DFT results

Ca2LaTaO6 in R-3, -1.6% biaxial strain in the (0001) plane / vdW-DF-cx / calculated band gap: 4.06 eV
Sr3As2 (tristrontium diarsenide) in P-3m1, No. 164 / DD-PBE0 / calculated band gap: 1.17 eV
InAlN2 in P3m1, at 2.5 GPa / GLLB-SC / calculated band gap: 2.10 eV; vs expt.: Al0.5In0.5N (alloy, wurtzite, P63mc): optical gap 2.56 eV (film, sputtered on sapphire, degenerate n-type 10^20-10^21 cm-3, Burstein-Moss shifted)
GaAl5P6 in C222 / hybrid DFT (HSE06) / calculated band gap: 2.31 eV
Sr3Be3SbAs2H3 in R3 / hybrid DFT (HSE06) / calculated band gap: 2.11 eV
Au2HfCl2Br4 in C2/m, No. 12, in the Tl2HfCl2Br4 lattice / hybrid DFT (HSE06) / calculated band gap: 2.28 eV
Sr3Sc2O7 in I4/mmm, No. 139 / hybrid DFT (HSE06) / calculated band gap: 0.00 eV
Mn3Ga2Al in Cmmm, No. 65, +3% shear, axes [010] and [001] / r2SCAN+rVV10 / calculated band gap: 0.00 eV
Zr3Sn in Pmmn, No. 59 / hybrid DFT (HSE06) / calculated band gap: 0.00 eV; vs expt.: Zr3Sn (A15, Pm-3n): band gap 0 eV (a metal, no gap)
ordered Sc0.75Ga0.25N in Cmmm, No. 65, in the Sc3InN4 lattice / r2SCAN+D3(BJ) / calculated band gap: 0.98 eV
ZrS (zirconium monosulfide) in P4/nmm, No. 129, (110) in-plane biaxial strain of -0.8% / hybrid DFT (HSE06) / calculated band gap: 0.00 eV; vs expt.: unstrained ZrS (NaCl type, Fm-3m): band gap 0 eV (a metal, no gap)
AlSbO2 in C2/m / DFT (PBEsol) / calculated band gap: 0.00 eV
AlIn3N2PAs in P1, -3% uniaxial strain along [001], other dimensions held / hybrid DFT (HSE06) / calculated band gap: 1.07 eV
C15 ZrCr2 in Fd-3m, No. 227 / hybrid DFT (HSE06) / calculated band gap: 0.00 eV
AgGaBr2I2 in P1, No. 1 / GW (G₀W₀@r2SCAN) / calculated band gap: 4.58 eV
Ga7AlN5As3 in P3m1, No. 156, under biaxial strain of -4.5% in the (0001) plane, other dimensions fixed / HSEsol / calculated band gap: 0.00 eV
orthorhombic tin(II) selenide in Pnma, No. 62, +0.8% [100] uniaxial strain / hybrid DFT (HSE06) / calculated band gap: 1.03 eV; vs expt.: unstrained SnSe (Pnma): band gap 0.9 eV (approximate)
InGaSTe2 in Cc / hybrid DFT (HSE06) / calculated band gap: 2.15 eV
WSTe in P-3m1, No. 164, (0001) in-plane biaxial strain of +2.4% / r2SCAN+rVV10 / calculated band gap: 0.26 eV
CsAuAlF6 in C2, No. 5 / DFT (r2SCAN) / calculated band gap: 0.00 eV
ZrV2S4Se2 in P-3m1, -1.5% biaxial strain in the (0001) plane / PBEsol+DMFT / calculated band gap: 0.00 eV
ordered PtSe0.5S0.5 in Fmmm, No. 69, -0.75% [100] uniaxial strain / DFT (r2SCAN) / calculated band gap: 0.50 eV
Cd4SnSe2Te3 in R3m, No. 160 / DFT (r2SCAN) / calculated band gap: 0.00 eV
Rh3Sn in I4/mmm, No. 139, under biaxial strain of -3% in the (100) plane, other dimensions fixed / r2SCAN+SOC / calculated band gap: 0.00 eV